When a (1 0 0) slab of monoclinic ordered PbSe<sub>0.5</sub>Te<sub>0.5</sub> (C2/m) (14.5 Å slab) is calculated with MACE-MPA-0 (machine-learned potential), the specific surface energy is 0.23 J/m².

When the (100) surface of ZrPtSi2 (Pmn21) (8.1 Å film) is calculated with MACE-MPA-0 (machine-learned potential), the specific surface energy is 1.21 J/m².

We ran optB88-vdW on a (1 1 0) slab of fergusonite yttrium niobate (C2/c) (4.8 Å slab) (remark: doubtful: it includes the strain energy of another functional's geometry) and found that its specific surface energy is 1.31 J/m².

When a (11-20) slab of rhombohedral AgCrTe<sub>2</sub> (R3m) (4.1 Å slab) is calculated with r²SCAN (remark: doubtful: it includes the strain energy of another functional's geometry), the specific surface energy is 0.35 J/m².